Simulation summary

Calculations on C1 N2 Nb3 in #59 (-3% biaxial strain in the (001) plane) with LDA yield a density of states within about 0.4 eV of the Fermi level of 0.449 states/eV per atom. With LDA, we obtain for Cl1 Fe2 P1 in #99 (remark: doubtful) a density of states within about 0.4 eV of the Fermi level of 0.724 states/eV per atom. Calculations on O4 Ti1 V1 in #31 with revPBE yield a density of states within about 0.4 eV of the Fermi level of 0.333 states/eV per atom, a spin polarisation near the Fermi level of 97.45 % and a largest spin moment on one atom of 1.010 μB. Calculations on C8 Co5 in #216 with LDA (remark: doubtful) yield a density of states within about 0.4 eV of the Fermi level of 0.598 states/eV per atom.